Within ωB97M-V/C-PCM//B3LYP-D4, the aqueous cleavage of the Si-O bond of Si(OSiH3)2(OCH3)-OSiH3 (a cluster model of SiO2) by HF2⁻ (3 further explicit waters, etchant at 1 mol/L, associative path) (remark: this method missed its lab check) is found to have a ΔG‡ at 25 °C (maximum rise in G from the reactants or any prior minimum) of 63.3 kJ mol⁻¹ and a common logarithm of the transition-state theory (TST) rate per bond per second in 1 molar etchant at 25 °C of 1.7.
Si–Ge bond cleavage in SiH2(GeH3)-GeH3 (a cluster model of SiGe) by NH3 in aqueous solution (3 additional explicit water molecules, 1 M etchant, direct pathway without adduct formation) was studied in ωB97M-V/C-PCM//B3LYP-D4 (remark: this method missed its lab check; ωB97M-V's barriers for Ge and SiGe are far above those from measured etch rates), where its ΔG‡ at 25 °C (maximum rise in G from the reactants or any prior minimum) equals 130.8 kJ mol⁻¹ and its common logarithm of the transition-state theory (TST) rate per bond per second in 1 molar etchant at 25 °C equals -10.1.
Within ωB97M-V/SMD//B3LYP-D4, the aqueous cleavage of the Si-C bond of Si(OSiH3)3-CH3 (a cluster model of a low-k organosilicate) by acid hydrolysis with H3O⁺ (3 further explicit waters, etchant at 1 mol/L, direct path with no adduct) (remark: this method missed its lab check; probably too high, as the hydronium must stay beside the bond) is found to have a ΔG‡ at 25 °C (maximum rise in G from the reactants or any prior minimum) of 200.7 kJ mol⁻¹, a common logarithm of the transition-state theory (TST) rate per bond per second in 1 molar etchant at 25 °C of -22.4 and a log10 k_Eyring (second order, per bond, k in L mol⁻¹ s⁻¹, dilute limit, 25 °C) of -22.4.
Within ωB97M-V/SMD//B3LYP-D4, HF2⁻-mediated Ti–O bond cleavage in the Ti(OH)3-OSi(OH)3 cluster model of titanium silicate in aqueous solution (microsolvated by 3 additional H2O, etchant at 1 M, associative route (new group binds the metal first), not the lowest identified) (remark: this method missed its lab check; the metal has fewer neighbors than in many solids, so may react far more easily than its film; the metal may hold too few waters; ωB97M-V's barriers on metals are below measured ones; forms with a further bridge, which can be much lower, were left out) is found to have a ΔG‡ at 25 °C (maximum rise in G from the reactants or any prior minimum) of 62.8 kJ mol⁻¹.
the rupture of the Si–N linkage upon NH2O⁻ attack on Si(NH2)3–N(SiH3)2 (a molecular model of silicon nitride) in aqueous media (1 M etchant, 3 more waters treated explicitly, associative channel) was studied in ωB97M-V/SMD//B3LYP-D4 (remark: this method missed its lab check; ωB97M-V's Si-N barriers are far below those from measured etch rates), where its ΔG‡ at 25 °C (maximum rise in G from the reactants or any prior minimum) equals 91.0 kJ mol⁻¹, its common logarithm of the transition-state theory (TST) rate per bond per second in 1 molar etchant at 25 °C equals -3.1 and its log10 k_Eyring (second order, per bond, k in L mol⁻¹ s⁻¹, dilute limit, 25 °C) equals -3.1.
Within PBE0-D3(BJ)/SMD//B3LYP-D4, the breaking of the Si–N bond by an aqueous HF2⁻ ion in a Si(OSiH3)2(OH)-NHSiH3 cluster representing silicon oxynitride (1 M etchant, 3 more waters treated explicitly, associative channel) (remark: this method missed its lab check; a lower path may exist; ωB97M-V's Si-N barriers are far below those from measured etch rates) is found to have a ΔG‡ at 25 °C (maximum rise in G from the reactants or any prior minimum) of 64.3 kJ mol⁻¹ and a common logarithm of the transition-state theory (TST) rate per bond per second in 1 molar etchant at 25 °C of 1.5.
the wet-chemical oxidation of the Ge-Ge bond in a Ge(OH)3-GeH3 cluster representing germanium by aqueous HO2⁻ (1 M etchant, +3 explicit H2O, multi-step oxidation) was studied in r2SCAN-D4/SMD//B3LYP-D4 (remark: this method missed its lab check; ωB97M-V's barriers for Ge and SiGe are far above those from measured etch rates), where its ΔG‡ at 25 °C (maximum rise in G from the reactants or any prior minimum) equals 23.9 kJ mol⁻¹ and its common logarithm of the transition-state theory (TST) rate per bond per second in 1 molar etchant at 25 °C equals 8.6.
the cleavage of the Si-Si bond in the Si model cluster SiH(SiH3)2-SiH3 by HO2⁻ in aqueous solution with retention of the anion's O-O bond (3 additional explicit waters, etchant concentration 1 mol/L, associative mechanism, alternative to the lowest-energy path located) was studied in ωB97M-V/C-PCM//B3LYP-D4 (remark: this method missed its lab check), where its ΔG‡ at 25 °C (maximum rise in G from the reactants or any prior minimum) equals 78.2 kJ mol⁻¹.
the aqueous cleavage of the Zr-N bond of Zr(OH)3-NHZr(OH)3 (a cluster model of the oxidised surface of a nitride of Zr) by H2O2 (keeping its O-O bond) (3 further explicit waters, etchant at 1 mol/L, a path on which the metal first binds the new group) was studied in PBE0-D3(BJ)/SMD//B3LYP-D4 (remark: this method missed its lab check; the metal has fewer neighbors than in many solids, so may react far more easily than its film; the metal may hold too few waters; ωB97M-V's barriers on metals are below measured ones; forms with a further bridge, which can be much lower, were left out), where its ΔG‡ at 25 °C (maximum rise in G from the reactants or any prior minimum) equals 47.3 kJ mol⁻¹ and its common logarithm of the transition-state theory (TST) rate per bond per second in 1 molar etchant at 25 °C equals 4.5.
Within ωB97M-V/SMD//B3LYP-D4, Ge–Si oxidation by HO2⁻(aq) in SiGe modeled as the Ge(GeH3)2(OH)-SiH3 cluster (1 M etchant, +3 explicit H2O, multi-step oxidation) (remark: this method missed its lab check; a lower path may exist; ωB97M-V's barriers for Ge and SiGe are far above those from measured etch rates) is found to have a ΔG‡ at 25 °C (maximum rise in G from the reactants or any prior minimum) of 30.1 kJ mol⁻¹ and a common logarithm of the transition-state theory (TST) rate per bond per second in 1 molar etchant at 25 °C of 7.5.
Within ωB97M-V/C-PCM//B3LYP-D4, the cleavage of the Si–N bond of the silicon nitride cluster model Si(NH2)(OH)2-N(SiH3)2 by H3PO4 in aqueous solution (1 M etchant, 3 more waters treated explicitly, associative channel) (remark: this method missed its lab check; probably overstates the barrier, as another protonated group would leave first; ωB97M-V's Si-N barriers are far below those from measured etch rates) is found to have a ΔG‡ at 25 °C (maximum rise in G from the reactants or any prior minimum) of 46.1 kJ mol⁻¹ and a common logarithm of the transition-state theory (TST) rate per bond per second in 1 molar etchant at 25 °C of 4.7.
Within r2SCAN-D4/SMD//B3LYP-D4, the aqueous In–Sb oxidation reaction between H2O2 and the In(OH)2(H2O)–SbH2 molecular cluster model of InSb (1 M etchant, 3 extra explicit solvent waters, competing path to the lowest found, oxidation in multiple steps) (remark: this method missed its lab check; the metal has fewer neighbors than in many solids, so may react far more easily than its film; the metal may hold too few waters; ωB97M-V's barriers on metals are below measured ones) is found to have a ΔG‡ at 25 °C (maximum rise in G from the reactants or any prior minimum) of 73.1 kJ mol⁻¹.
Within LC-ωPBE-D3(BJ)/SMD//B3LYP-D4, the NH3-aided aqueous reaction of water with the Ga2O3 model cluster Ga(OH)2(H2O)-OGa(OH)2(H2O) that breaks the Ga–O bond (microsolvated by 3 additional H2O, c(etchant) = 1 mol/L, bond hydrolysis) (remark: this method missed its lab check; the metal has fewer neighbors than in many solids, so may react far more easily than its film; the metal may hold too few waters; ωB97M-V's barriers on metals are below measured ones; forms with a further bridge, which can be much lower, were left out) is found to have a ΔG‡ at 25 °C (maximum rise in G from the reactants or any prior minimum) of 34.0 kJ mol⁻¹ and a common logarithm of the transition-state theory (TST) rate per bond per second in 1 molar etchant at 25 °C of 6.8.
Within ωB97M-V/SMD//B3LYP-D4, Sc–N hydrolysis (cluster: Sc(OH)2(H2O)-NHSc(OH)2(H2O), model for: ScN, reagent and solvent: water) (hydrolysis in pure water, 3 additional explicit water molecules) (remark: this method missed its lab check; the metal has fewer neighbors than in many solids, so may react far more easily than its film; the metal may hold too few waters; ωB97M-V's barriers on metals are below measured ones; forms with a further bridge, which can be much lower, were left out) is found to have a ΔG‡ at 25 °C (maximum rise in G from the reactants or any prior minimum) of 56.9 kJ mol⁻¹ and a log10(k_Eyring/s⁻¹) per bond at 25 °C in pure water of 2.8.
Zr–O bond cleavage in Zr(OH)2F-OZr(OH)3 (a cluster model of ZrO2) by HF in aqueous solution (3 further explicit waters, etchant at 1 mol/L, a second alternative to the lowest path found, a path on which the metal first binds the new group) was studied in ωB97M-V/SMD//B3LYP-D4 (remark: this method missed its lab check; the metal has fewer neighbors than in many solids, so may react far more easily than its film; the metal may hold too few waters; ωB97M-V's barriers on metals are below measured ones; forms with a further bridge, which can be much lower, were left out), where its ΔG‡ at 25 °C (maximum rise in G from the reactants or any prior minimum) equals 50.5 kJ mol⁻¹.
Within ωB97M-V/SMD//B3LYP-D4, Ge–Si oxidation by ClO⁻(aq) in SiGe modeled as the GeH2(SiH3)-SiH3 cluster (1 M etchant, 3 extra explicit solvent waters, competing path to the lowest found, oxidation in multiple steps) (remark: this method missed its lab check; ωB97M-V's barriers for Ge and SiGe are far above those from measured etch rates) is found to have a ΔG‡ at 25 °C (maximum rise in G from the reactants or any prior minimum) of 59.5 kJ mol⁻¹.
low-k OSG hydrolysis in water with HF assisting (cluster Si(OSiH3)2(CH3)-OSiH3, Si-O bond broken) (3 additional explicit waters, etchant concentration 1 mol/L, associative mechanism, alternative to the lowest-energy path located) was studied in r2SCAN-D4/SMD//B3LYP-D4 (remark: this method missed its lab check), where its ΔG‡ at 25 °C (maximum rise in G from the reactants or any prior minimum) equals 94.2 kJ mol⁻¹.
the aqueous cleavage of the Zr-O bond of Zr(OH)2F-OZr(OH)3 (a cluster model of ZrO2) by H2O2 (keeping its O-O bond) (3 further explicit waters, etchant at 1 mol/L, a path on which the metal first binds the new group) was studied in ωB97M-V/SMD//B3LYP-D4 (remark: this method missed its lab check; a lower path may exist; the metal has fewer neighbors than in many solids, so may react far more easily than its film; the metal may hold too few waters; ωB97M-V's barriers on metals are below measured ones; forms with a further bridge, which can be much lower, were left out), where its Gibbs free energy of activation ΔG‡ at 25 °C for the greatest climb from the reactants or any previously reached minimum (whether or not on the path) equals 96.3 kJ mol⁻¹ and its common logarithm of the transition-state theory (TST) rate per bond per second in 1 molar etchant at 25 °C equals -4.1.
Si–N bond cleavage in Si(CH2SiH3)(OH)2-NHSiH3 (a cluster model of SiCN) by HF in aqueous solution (1 M etchant, 3 more waters treated explicitly, associative channel) was studied in ωB97M-V/C-PCM//B3LYP-D4 (remark: this method missed its lab check; ωB97M-V's Si-N barriers are far below those from measured etch rates), where its ΔG‡ at 25 °C (maximum rise in G from the reactants or any prior minimum) equals 59.3 kJ mol⁻¹ and its common logarithm of the transition-state theory (TST) rate per bond per second in 1 molar etchant at 25 °C equals 2.4.
Ge–H bond oxidation in GeF3-H by aqueous HO2⁻ (1 M etchant, 3 extra explicit solvent waters, competing path to the lowest found, oxidation in multiple steps) was studied in LC-ωPBE-D3(BJ)/SMD//B3LYP-D4 (remark: this method missed its lab check; rough, as a constrained structure stands in for a saddle; ωB97M-V's barriers for Ge and SiGe are far above those from measured etch rates), where its ΔG‡ at 25 °C (maximum rise in G from the reactants or any prior minimum) equals 141.7 kJ mol⁻¹.
Within LC-ωPBE-D3(BJ)/SMD//B3LYP-D4, the rupture of the Si–N linkage upon H2F3⁻ attack on Si(OH)3–N(SiH3)2 (a molecular model of silicon nitride) in aqueous media (1 M etchant, 3 more waters treated explicitly, associative channel) (remark: this method missed its lab check; ωB97M-V's Si-N barriers are far below those from measured etch rates) is found to have a ΔG‡ at 25 °C (maximum rise in G from the reactants or any prior minimum) of 59.3 kJ mol⁻¹ and a common logarithm of the transition-state theory (TST) rate per bond per second in 1 molar etchant at 25 °C of 2.4.
Si–O bond cleavage in Si(OH)3-OSi(OH)3 (a cluster model of SiO2) by H2SO4 in aqueous solution (associative route in 1 M pre-associated etchant with 3 extra explicit solvent waters, an alternative to the lowest-lying route located) was studied in ωB97M-V/C-PCM//B3LYP-D4 (remark: this method missed its lab check), where its ΔG‡ at 25 °C (maximum rise in G from the reactants or any prior minimum) equals 63.4 kJ mol⁻¹.
Within ωB97M-V/C-PCM//B3LYP-D4, the aqueous cleavage of the Si-C bond of Si(CH2SiH3)(OH)2-CH2SiH3 (a cluster model of SiC or SiCO) by F⁻ (3 further explicit waters, etchant at 1 mol/L, associative path) (remark: this method missed its lab check) is found to have a ΔG‡ at 25 °C (maximum rise in G from the reactants or any prior minimum) of 133.0 kJ mol⁻¹ and a common logarithm of the transition-state theory (TST) rate per bond per second in 1 molar etchant at 25 °C of -10.5.
Within ωB97M-V/C-PCM//B3LYP-D4, Ge–Ge scission by F⁻ in aqueous media (germanium modeled as the GeH2(OH)–GeH3 cluster) (3 additional explicit waters, etchant concentration 1 mol/L, associative mechanism, alternative to the lowest-energy path located) (remark: this method missed its lab check; rough, as a constrained structure stands in for a saddle; ωB97M-V's barriers for Ge and SiGe are far above those from measured etch rates) is found to have a ΔG‡ at 25 °C (maximum rise in G from the reactants or any prior minimum) of 111.8 kJ mol⁻¹.